Simulation summary

When Pt5Cu7 (C2/m) is calculated with r²SCAN, the E_f is -0.14 eV/atom.